amorphous InGaZnO4 of low density (4.75 g/cm³), O atom (bonded to 1 In and 3 Zn; to 1 In and 2 Zn without the defect; 3.93 Å from the defect) at an O vacancy (charge +2; the missing O was bonded to 1 In, 1 Ga and 2 Zn; nearest metals Zn at 2.0 Å, Ga at 2.1 Å, Zn at 2.1 Å, In at 2.9 Å and Zn at 3.1 Å) by r2SCAN meta-GGA (remark: such values missed their lab check; a learned potential made the glass) => C_Q (e²qQ/h) of ¹⁷O -3.02 MHz, asymmetry parameter η of the electric field gradient tensor 0.20
amorphous In-Ga-Zn-O (In:Ga:Zn = 2:2:1), O atom (of a hydroxyl; neighbours In at 2.08 Å (which has 5 O), In at 2.13 Å (6 O); H at 0.991 Å; 0.99 Å from the defect) at interstitial H (charge -1; as a hydroxyl; nearest metals Ga at 2.4 Å, In at 2.6 Å, In at 2.6 Å, In at 2.6 Å and In at 2.9 Å) by LAK on r2SCAN geometries (remark: such values missed their lab check; a learned potential made the glass; it may ionize in a larger cell; metals trap two of the electrons, and in HSE06 such forms are almost never as stable as charge +1) => C_Q (e²qQ/h) of ¹⁷O 5.72 MHz, asymmetry parameter η of the electric field gradient tensor 0.72
amorphous In-Ga-Zn-O (In:Ga:Zn = 3:1:2), O atom (bonded to 1 In, 2 Ga and 1 Zn; 2.69 Å from the defect) at interstitial H (charge -1; as H on metal; nearest metals Zn at 1.7 Å, In at 1.9 Å, In at 2.8 Å, Zn at 3.0 Å and Zn at 3.2 Å) by LAK on r2SCAN geometries (remark: such values missed their lab check; a learned potential made the glass; usually not the lowest form at this charge; includes a lasting rearrangement of the glass) => C_Q (e²qQ/h) of ¹⁷O -3.15 MHz
glassy In2O3, O atom (bonded to 3 In; 3.18 Å from the defect) at interstitial H (charge -1; as H on metal; nearest metals In at 1.7 Å, In at 2.0 Å, In at 3.0 Å, In at 3.1 Å and In at 3.1 Å) by r2SCAN meta-GGA (remark: such values missed their lab check; a learned potential made the glass; usually not the lowest form at this charge; includes a lasting rearrangement of the glass) => C_Q (e²qQ/h) of ¹⁷O 5.93 MHz, asymmetry parameter η of the electric field gradient tensor 0.83
amorphous In-Ga-Zn-O (In:Ga:Zn = 4:2:3), O atom (bonded to 1 In, 1 Ga and 1 Zn at 1.85 to 2.16 Å), defect-free, melt-quenched sample 5 by LAK on r2SCAN geometries (remark: such values missed their lab check; a learned potential made the glass) => C_Q (e²qQ/h) of ¹⁷O 4.32 MHz
a-In-Zn-O (cation ratio In:Zn = 1:3), O atom (of a hydroxyl; neighbours Zn at 1.98 Å (which has 4 O), In at 2.28 Å (5 O); H at 0.987 Å; 0.99 Å from the defect) at interstitial H (charge +1; as a hydroxyl; nearest metals Zn at 2.3 Å, In at 2.7 Å, Zn at 2.7 Å, Zn at 2.8 Å and In at 2.8 Å) by r2SCAN meta-GGA (remark: such values missed their lab check; a learned potential made the glass) => C_Q (e²qQ/h) of ¹⁷O -4.86 MHz, asymmetry parameter η of the electric field gradient tensor 0.31
amorphous In-Ga-Zn-O (In:Ga:Zn = 1:3:6), O atom (bonded to 1 In and 3 Zn; 3.42 Å from the defect) at an O vacancy (charge +2; the missing O was bonded to 1 Ga and 3 Zn; nearest metals Zn at 1.9 Å, Zn at 2.4 Å, Ga at 2.8 Å, Zn at 3.0 Å and Zn at 3.1 Å) by LAK on r2SCAN geometries (remark: such values missed their lab check; a learned potential made the glass) => C_Q (e²qQ/h) of ¹⁷O -2.13 MHz
a-In-Zn-O (cation ratio In:Zn = 5:1), O atom (bonded to 3 In and 1 Zn; 3.50 Å from the defect) at interstitial H (charge -1; as H on metal; nearest metals In at 1.8 Å, In at 2.6 Å, In at 2.7 Å, In at 3.0 Å and In at 3.1 Å) by r2SCAN meta-GGA (remark: such values missed their lab check; a learned potential made the glass; usually not the lowest form at this charge; the sign means little, as η is near 1) => C_Q (e²qQ/h) of ¹⁷O 1.89 MHz, asymmetry parameter η of the electric field gradient tensor 0.99
amorphous In-Ga-Zn oxide (In:Ga:Zn = 5:1:3), O atom (bonded to 2 In and 1 Zn at 1.90 to 2.08 Å), defect-free, quenched sample 3 by LAK on r2SCAN geometries (remark: such values missed their lab check; a learned potential made the glass) => C_Q (e²qQ/h) of ¹⁷O 3.17 MHz
a-In-Ga-O (cation ratio In:Ga = 1:1), O atom (bonded to 2 In and 1 Ga; 2.81 Å from the defect) at interstitial H (charge -1; as H on metal; nearest metals Ga at 1.6 Å, In at 1.8 Å, Ga at 3.3 Å, In at 3.3 Å and In at 3.5 Å) by HSE06 on r2SCAN geometries (remark: such values missed their lab check; a learned potential made the glass; usually not the lowest form at this charge; includes a lasting rearrangement of the glass) => C_Q (e²qQ/h) of ¹⁷O 4.84 MHz
amorphous In-Zn oxide (In:Zn = 2:1), O atom (bonded to 2 In and 1 Zn; to 3 In and 1 Zn without the defect; 3.00 Å from the defect) at an O vacancy holding one H (charge +1; as H on metal; the missing O was bonded to 3 In and 1 Zn; nearest metals Zn at 1.8 Å, In at 2.1 Å, In at 2.3 Å, In at 2.6 Å and In at 3.4 Å) by HSE06 on r2SCAN geometries (remark: such values missed their lab check; a learned potential made the glass; the sign means little, as η is near 1) => C_Q (e²qQ/h) of ¹⁷O 1.31 MHz
amorphous In-Ga-Zn-O (In:Ga:Zn = 2:1:3), O atom (bonded to 3 In; to 3 In and 1 Zn without the defect; 1.52 Å from the defect) at an O vacancy holding two H (charge +2; as one H on metal and a hydroxyl; the missing O was bonded to 1 In and 2 Zn; nearest metals Zn at 1.9 Å, In at 2.2 Å, Zn at 2.4 Å, In at 3.1 Å and Zn at 3.6 Å) by r2SCAN meta-GGA (remark: such values missed their lab check; a learned potential made the glass) => C_Q (e²qQ/h) of ¹⁷O 3.70 MHz, asymmetry parameter η of the electric field gradient tensor 0.63
amorphous In-Ga-Zn-O (In:Ga:Zn = 3:1:1), O atom (bonded to 3 In and 1 Zn; 1.70 Å from the defect) at an O vacancy (charge +2; the missing O was bonded to 2 In and 2 Zn; nearest metals In at 2.2 Å, In at 2.3 Å, Zn at 2.4 Å, Zn at 2.8 Å and Zn at 3.0 Å) by r2SCAN meta-GGA (remark: such values missed their lab check; a learned potential made the glass) => C_Q (e²qQ/h) of ¹⁷O 2.73 MHz, asymmetry parameter η of the electric field gradient tensor 0.32
amorphous In-Ga-Zn oxide (In:Ga:Zn = 2:1:1), O atom (bonded to 3 In and 1 Zn; 2.39 Å from the defect) at an O vacancy holding two H (charge 0; as two H on metals; the missing O was bonded to 4 In; nearest metals In at 1.9 Å, In at 2.4 Å, In at 2.6 Å, In at 3.5 Å and In at 3.6 Å) by HSE06 on r2SCAN geometries (remark: such values missed their lab check; a learned potential made the glass; includes a lasting rearrangement of the glass) => C_Q (e²qQ/h) of ¹⁷O -1.09 MHz
amorphous In-Ga-Zn oxide (In:Ga:Zn = 1:1:2), O atom (bonded to 1 Ga and 2 Zn at 1.80 to 1.93 Å), defect-free, quenched sample 4 by r2SCAN meta-GGA (remark: such values missed their lab check; a learned potential made the glass) => C_Q (e²qQ/h) of ¹⁷O 4.60 MHz, asymmetry parameter η of the electric field gradient tensor 0.10
glassy Ga2O3, O atom (bonded to 3 Ga; 3.02 Å from the defect) at an O vacancy (charge +2; the missing O was bonded to 3 Ga; nearest metals Ga at 2.2 Å, Ga at 2.4 Å, Ga at 2.7 Å, Ga at 3.4 Å and Ga at 3.5 Å) by r2SCAN meta-GGA (remark: such values missed their lab check; a learned potential made the glass) => C_Q (e²qQ/h) of ¹⁷O 5.06 MHz, asymmetry parameter η of the electric field gradient tensor 0.65